Calculated properties

We ran GGA-PBE on alpha-quartz SiO$_2$ (biaxial ε$_∥$ = +0.8%, (0001) plane) and found that its energy difference ΔE with respect to the unstrained lattice is 0.166 meV per atom and its mean in-plane stress (negative in compression) is 0.635 GPa.
We ran rigid-ion Morse (force field) on ordered Ge$_{0.5}$Si$_{0.5}$O$_2$ (Cmmm, orthorhombic) (uniaxial strain ε = +3% along [010]) and found that its energy difference ΔE with respect to the unstrained lattice is 10.80 meV per atom and its σ (uniaxial, tension positive) is 12.48 GPa.
When a sheet of PbZnSe2 (+4.5% biaxial strain in its plane) is calculated with DFT-LDA, the energy difference ΔE with respect to the unstrained lattice is 35.04 meV per atom and the mean in-plane 2D stress (positive = tensile) is 3.370 N/m.
We ran GGA-PBE on ordered Hf$_{0.75}$Zr$_{0.25}$O$_2$ (Amm2, orthorhombic) (biaxial ε$_∥$ = -0.75%, (001) plane) and found that its energy difference ΔE with respect to the unstrained lattice is 2.460 meV per atom and its mean in-plane stress (negative in compression) is -4.306 GPa.
When ordered W$_{0.5}$Mo$_{0.5}$S$_2$ (P$\bar{6}$m2, hexagonal) (uniaxial strain ε = +2.4% along [11$\bar{2}$0]) is calculated with PBE+D3(BJ), the energy difference ΔE with respect to the unstrained lattice is 6.489 meV per atom and the σ (uniaxial, tension positive) is 4.990 GPa.
When SnSeS (P1) (+0.5% biaxial strain in the (001) plane) is calculated with PET-OMat-S+D3(BJ) (machine-learned potential), the energy difference ΔE with respect to the unstrained lattice is 0.473 meV per atom and the mean in-plane stress (negative in compression) is 0.599 GPa.
When ordered GaAs$_{0.75}$Sb$_{0.25}$ (R3m, rhombohedral) (biaxial ε$_∥$ = -0.8%, (0001) plane) is calculated with GFN1-xTB (tight binding), the energy difference ΔE with respect to the unstrained lattice is 1.179 meV per atom and the mean in-plane stress (negative in compression) is -0.933 GPa.
When w-BN (P63mc) (+3% uniaxial strain along [0001]) is calculated with SevenNet-l3i5 (machine-learned potential), the energy difference ΔE with respect to the unstrained lattice is 12.38 meV per atom and the σ (uniaxial, tension positive) is 21.70 GPa.
We ran SevenNet-l3i5 (machine-learned potential) on Sr2HfZrO6 (P4/mcc) (-0.75% biaxial strain in the (001) plane) and found that its energy difference ΔE with respect to the unstrained lattice is 1.405 meV per atom and its mean in-plane stress (negative in compression) is -2.138 GPa.
When ordered Ge$_{0.3}$Si$_{0.7}$ (R3m, rhombohedral) (biaxial ε$_∥$ = +3%, (0001) plane) is calculated with PET-OMat-S (machine-learned potential), the energy difference ΔE with respect to the unstrained lattice is 21.48 meV per atom and the mean in-plane stress (negative in compression) is 5.134 GPa.
When ScAlO$_3$ (R32, rhombohedral) (biaxial ε$_∥$ = -1.5%, (10$\bar{1}$0) plane) is calculated with DFT-LDA, the energy difference ΔE with respect to the unstrained lattice is 5.278 meV per atom and the mean in-plane stress (negative in compression) is -5.833 GPa.
When MgAg$_2$GeTe$_4$ (I$\bar{4}$, tetragonal) (biaxial ε$_∥$ = -0.8%, (001) plane) is calculated with GGA-PBEsol, the energy difference ΔE with respect to the unstrained lattice is 0.543 meV per atom and the mean in-plane stress (negative in compression) is -0.334 GPa.
We ran GGA-PBE on a nanosheet of Bi$_3$Sb$_3$Se$_2$STe$_6$ (in-plane uniaxial ε = +4.5%, ⊥ shortest lattice translation, other dimensions kept constant) and found that its energy difference ΔE with respect to the unstrained lattice is 9.269 meV per atom, its uniaxial stress (tension positive) is 1.973 N/m and its reciprocal of the direction-averaged inverse hole effective mass is 0.489 m_e.
When K$_4$ZnP$_2$ (C222$_1$, orthorhombic) (biaxial ε$_∥$ = +1.5%, (001) plane) is calculated with GGA-PBEsol, the energy difference ΔE with respect to the unstrained lattice is 1.203 meV per atom and the mean in-plane stress (negative in compression) is 0.693 GPa.
When Ti$_2$NbGe$_6$ (C222, orthorhombic) (biaxial ε$_∥$ = -1%, (010) plane) is calculated with PET-OMat-S (machine-learned potential), the energy difference ΔE with respect to the unstrained lattice is 3.125 meV per atom and the mean in-plane stress (negative in compression) is -3.072 GPa.
When CuI (P4/nmm, tetragonal) (uniaxial strain ε = +1% along [110]) is calculated with r²SCAN+rVV10, the energy difference ΔE with respect to the unstrained lattice is -0.020 meV per atom and the σ (uniaxial, tension positive) is -0.042 GPa.
When a nanosheet of ZrPtS$_2$Se$_2$ (in-plane uniaxial ε = +1.5%, ⊥ shortest lattice translation) is calculated with PET-OMat-S+D3(BJ) (machine-learned potential), the energy difference ΔE with respect to the unstrained lattice is 1.107 meV per atom and the uniaxial stress (tension positive) is 0.704 N/m.
When Cd$_3$Mg$_4$S$_4$Se$_3$ (R3m, rhombohedral) (biaxial ε$_∥$ = -1.2%, (11$\bar{2}$0) plane) is calculated with GGA-PBEsol, the energy difference ΔE with respect to the unstrained lattice is 1.974 meV per atom and the mean in-plane stress (negative in compression) is -0.971 GPa.
When SnGeSi$_4$ (P$\bar{1}$, triclinic) (uniaxial strain ε = -0.5% along [010]) is calculated with MACE-MPA-0 (machine-learned potential), the energy difference ΔE with respect to the unstrained lattice is 0.190 meV per atom and the σ (uniaxial, tension positive) is -0.519 GPa.
When Cs$_6$AuCuO$_2$ (P$\bar{6}$m2, hexagonal) (+1% biaxial (0001) strain at constant perpendicular cell length) is calculated with MACE-MPA-0 (machine-learned potential), the energy difference ΔE with respect to the unstrained lattice is 0.657 meV per atom and the mean in-plane stress (negative in compression) is 0.254 GPa.
We ran SevenNet-l3i5 (machine-learned potential) on PtCu$_4$ (R$\bar{3}$m, rhombohedral) (biaxial ε$_∥$ = +1.5%, (0001) plane) and found that its energy difference ΔE with respect to the unstrained lattice is 5.583 meV per atom and its mean in-plane stress (negative in compression) is 4.447 GPa.
When ordered PbSe$_{0.5}$S$_{0.5}$ (P4/mmm, tetragonal) (uniaxial strain ε = +0.8% along [001]) is calculated with GGA-PBE, the energy difference ΔE with respect to the unstrained lattice is 0.612 meV per atom and the σ (uniaxial, tension positive) is 0.882 GPa.
When Ni$_3$Cu$_3$Sn$_2$ (Pmm2, orthorhombic) (uniaxial strain ε = -1% along [001]) is calculated with MACE-MPA-0 (machine-learned potential), the energy difference ΔE with respect to the unstrained lattice is 0.481 meV per atom and the σ (uniaxial, tension positive) is -1.113 GPa.
When ordered Cd$_{0.5}$Zn$_{0.5}$Te (P3m1, trigonal) (-3% strain along the [11$\bar{2}$0] axis, no transverse cell relaxation) is calculated with bond-order (force field), the energy difference ΔE with respect to the unstrained lattice is 4.805 meV per atom and the σ (uniaxial, tension positive) is -1.831 GPa.